Simulation summary

## LaYO3 in P-6m2, +1.6% biaxial strain in the (0001) plane
MACE-MPA-0+D3(BJ) (machine-learned potential) results
energy relative to the unstrained cell: 7.062 meV/atom
mean in-plane stress, positive in tension: 3.360 GPa

## MnPt7 in I4/mmm, +0.75% uniaxial strain along [001]
PBEsol results
remark: doubtful: the k-mesh, or the interpolation on it, may be too coarse
energy relative to the unstrained cell: 0.468 meV/atom
uniaxial stress, positive in tension: 1.449 GPa

## monoclinic Pt$_3$SnS$_3$Se$_5$ in Pm, (001) in-plane biaxial strain of +2%
r2SCAN+D3(BJ) results
energy relative to the unstrained cell: 8.878 meV/atom
mean in-plane stress, positive in tension: 3.256 GPa

## monoclinic AlGa$_2$ScN$_4$ in Pm, +2.25% [100]/[010] shear strain
r2SCAN results
energy relative to the unstrained cell: 1.546 meV/atom
shear stress: 1.825 GPa

## scheelite-type scandium vanadate in I4$_1$/a, ε_[110] = -1.6%, uniaxial
PBEsol results
energy relative to the unstrained cell: 0.274 meV/atom
uniaxial stress, positive in tension: -0.479 GPa

## trigonal Bi$_2$Sb$_4$SeTe$_8$ in P3m1, +4.5% [1$\bar{1}$00]/[11$\bar{2}$0] shear strain
PET-OMat-S+D3(BJ) (machine-learned potential) results
energy relative to the unstrained cell: 4.143 meV/atom
shear stress: 0.938 GPa

## monoclinic AlGa$_5$N$_2$As$_4$ in Cm, ε_[001] = -3%, uniaxial
PET-OMAD-S (machine-learned potential) results
energy relative to the unstrained cell: 7.877 meV/atom
uniaxial stress, positive in tension: -4.652 GPa

## rhombohedral lutetium(III) sulfide (Lu$_2$S$_3$) in R$\bar{3}$m, (0001) in-plane biaxial strain of +1%
MACE-MPA-0+D3(BJ) (machine-learned potential) results
energy relative to the unstrained cell: 1.675 meV/atom
mean in-plane stress, positive in tension: 1.084 GPa

## monoclinic Mo$_3$S$_2$Se$_4$ in Cm, (001) biaxial strain, ε$_∥$ = +2.25%, ε$_⊥$ = 0
PET-OMat-S+D3(BJ) (machine-learned potential) results
energy relative to the unstrained cell: 7.679 meV/atom
mean in-plane stress, positive in tension: 2.684 GPa

## tetragonal AuPd$_2$Pt in P4/mmm, (001) in-plane biaxial strain of +1%
r2SCAN results
remark: doubtful
energy relative to the unstrained cell: 1.202 meV/atom

## tetragonal IrNb in P4/mmm, ε_[001] = +2%, uniaxial
AM05 results
remark: doubtful
energy relative to the unstrained cell: 5.842 meV/atom

## Hf3Si3N8 in R3, +1.5% biaxial strain in the (0001) plane
PET-OMAD-S (machine-learned potential) results
energy relative to the unstrained cell: 3.681 meV/atom
mean in-plane stress, positive in tension: 3.353 GPa

## monoclinic CdTi$_2$I$_4$ in C2/m, (001) in-plane biaxial strain of -0.8%
SOGGA results
energy relative to the unstrained cell: 0.813 meV/atom
mean in-plane stress, positive in tension: -0.396 GPa

## tetragonal ZrSeS in P$\bar{4}$m2, ε_[100] = -0.5%, uniaxial
PET-MAD-S 1.6 (machine-learned potential) results
energy relative to the unstrained cell: 0.143 meV/atom
uniaxial stress, positive in tension: -0.364 GPa

## trigonal Pb$_3$SSe$_2$ in P$\bar{3}$m1, (0001) in-plane biaxial strain of -0.75%
PET-MAD-S 1.6 (machine-learned potential) results
energy relative to the unstrained cell: 0.620 meV/atom
mean in-plane stress, positive in tension: -0.466 GPa

## rhombohedral SnPb$_4$S$_2$Se$_3$ in R$\bar{3}$m, (0001) in-plane biaxial strain of +2%
CHGNet 0.3.0 (machine-learned potential) results
energy relative to the unstrained cell: 1.492 meV/atom
mean in-plane stress, positive in tension: 0.412 GPa

## hcp Al in P63/mmc, +5.4% shear strain between [0001] and [11-20]
r2SCAN results
remark: doubtful: the k-mesh, or the interpolation on it, may be too coarse
energy relative to the unstrained cell: 4.584 meV/atom
shear stress: 0.928 GPa

## monoclinic barium bismuthate in C2/m, ε_[001] = +3%, uniaxial
r2SCAN results
energy relative to the unstrained cell: 7.197 meV/atom
uniaxial stress, positive in tension: 4.707 GPa

## Ba2GaNbO6 in P4/mmm, -2.4% uniaxial strain along [100]
r2SCAN results
energy relative to the unstrained cell: 6.481 meV/atom
uniaxial stress, positive in tension: -6.682 GPa

## gamma-TiCu in P4/nmm, +2.25% shear strain between [110] and [001]
PET-MAD-S 1.6 (machine-learned potential) results
energy relative to the unstrained cell: 2.072 meV/atom
shear stress: 2.072 GPa

## hexagonal ZnNi$_6$Mn in P$\bar{6}$m2, ε_[1$\bar{1}$00] = -2.4%, uniaxial
PBEsol results
remark: doubtful
energy relative to the unstrained cell: 4.873 meV/atom

## tetragonal C$_4$H$_8$I$_4$Sn in P$\bar{4}$2$_1$c, (110) biaxial strain, ε$_∥$ = +1.5%, ε$_⊥$ = 0
optPBE-vdW results
energy relative to the unstrained cell: 0.271 meV/atom
mean in-plane stress, positive in tension: 0.301 GPa

## monoclinic Te$_2$O$_2$SeS in Pm, (001) in-plane biaxial strain of -1%
SevenNet-l3i5+D3(BJ) (machine-learned potential) results
remark: doubtful: it relaxed to a cell whose proportions differ from the given one's by over 8%
energy relative to the unstrained cell: 0.703 meV/atom
mean in-plane stress, positive in tension: -0.653 GPa

## epsilon-dititanium nitride, +3% [110]/[001] shear strain
PET-OMat-S (machine-learned potential) results
energy relative to the unstrained cell: 4.656 meV/atom
shear stress: 3.992 GPa

## monoclinic Bi$_2$Sb$_2$SeTe$_5$ in Cm, +1.5% [100]/[010] shear strain
PET-MAD-S 1.6+D3(BJ) (machine-learned potential) results
energy relative to the unstrained cell: 0.511 meV/atom
shear stress: 0.329 GPa

## tetragonal indium monotelluride, (100) in-plane biaxial strain of -1.6%
PBEsol results
energy relative to the unstrained cell: 3.065 meV/atom
mean in-plane stress, positive in tension: -1.025 GPa

## orthorhombic GaAl$_5$P$_5$As in Pmm2, +6.75% [001]/[010] shear strain
GFN1-xTB (tight binding) results
energy relative to the unstrained cell: 14.43 meV/atom
shear stress: 3.194 GPa

## rhombohedral SnLa$_2$Br$_2$ in R$\bar{3}$m, (0001) in-plane biaxial strain of -2%
r2SCAN+D3(BJ) results
energy relative to the unstrained cell: 6.077 meV/atom
mean in-plane stress, positive in tension: -1.370 GPa

## rhombohedral Al$_5$In$_2$P$_5$Sb$_2$ in R3m, +3% [11$\bar{2}$0] uniaxial strain, lateral dimensions fixed
PET-OMat-S (machine-learned potential) results
energy relative to the unstrained cell: 7.206 meV/atom
uniaxial stress, positive in tension: 3.044 GPa

## hexagonal Mn$_5$Si$_3$ in P6$_3$/mcm, (0001) in-plane biaxial strain of -0.5%
r2SCAN results
energy relative to the unstrained cell: 1.104 meV/atom
mean in-plane stress, positive in tension: -2.752 GPa

## InGaZnO4 in R3m, -1.5% biaxial strain in the (11-20) plane
GAM results
energy relative to the unstrained cell: 4.139 meV/atom
mean in-plane stress, positive in tension: -3.328 GPa

## orthorhombic Y$_4$CaSrO$_8$ in Amm2, (001) in-plane biaxial strain of -1.2%
PET-OMAD-S (machine-learned potential) results
energy relative to the unstrained cell: 3.060 meV/atom
mean in-plane stress, positive in tension: -2.894 GPa